Calculated properties

crystal & system & theory & remark & result \\
\hline
4H-SiC (P63mc) with Sn on 2.78% of the Si sites (1.3×10²¹ cm⁻³) & periodic array of neutral dopants, site beside 4 C (hexagonal), at the undoped r2SCAN lattice, a competing form, moved to the site beside 4 C (quasi-cubic), site symmetry 3m & r2SCAN & not checked against measurements & energy relative to the preferred configuration with 3m site symmetry 0.04 eV; mean bond distance between the tin atom and its first neighbours 2.078 Å; minimum nearest-neighbor bond length d_min of Sn 2.076 Å; longest bond length around Sn 2.085 Å; Sn off-centering distance 0.01 Å \\
InP (space group F-43m) doped with 7.3×10²⁰ cm⁻³ C occupying 3.7% of the In sublattice & periodic array of neutral dopants, at the undoped r2SCAN+rVV10 lattice, a competing form, site symmetry -43m & r2SCAN & not checked against measurements & energy relative to the preferred configuration with 3m site symmetry 0.14 eV; mean bond distance between the carbon atom and its first neighbours 2.035 Å; C off-centering distance 0.00 Å \\
heavily gallium-doped 4H-SiC (P6_3mc) with 1.56% carbon-site substitution (7.6×10²⁰ cm⁻³) & periodic array of neutral dopants, site beside 4 Si (hexagonal), at the undoped r2SCAN lattice, a competing form, moved to the site beside 4 Si (quasi-cubic), site symmetry 3m & r2SCAN & not checked against measurements & energy relative to the preferred configuration with 3m site symmetry 0.01 eV; mean bond distance between the gallium atom and its first neighbours 2.165 Å; minimum nearest-neighbor bond length d_min of Ga 2.140 Å; longest bond length around Ga 2.173 Å; Ga off-centering distance 0.04 Å; net magnetic moment per dopant 1 μ_B \\
R3m InGaZnO4 with 25% of the In atoms replaced by Nb (3.1×10²¹ cm⁻³) & crystal with Ga and Zn in separate layers, periodic array of neutral dopants, at the undoped r2SCAN lattice, a competing form, site symmetry m & r2SCAN & not checked against measurements & energy relative to the preferred configuration with 3m site symmetry -0.01 eV; mean bond distance between the niobium atom and its first neighbours 2.156 Å; minimum nearest-neighbor bond length d_min of Nb 2.120 Å; longest bond length around Nb 2.190 Å; Nb off-centering distance 0.22 Å; net magnetic moment per dopant 1.66 μ_B \\